Crystal & Space group & System & Functional & DOS within ~0.4 eV of E$_{F}$ [states/eV per atom] \\
\hline
Hf$_{3}$NbC$_{4}$ & R$\bar{3}$m, #166 & neutral missing Hf atom (site 2 of 2), 32-atom supercell & DFT-PBE & 0.307 \\
Li$_{2}$AgIn & F$\bar{4}$3m, #216 & neutral antisite Li on the In sublattice, 32-atom supercell & WC & 0.318 \\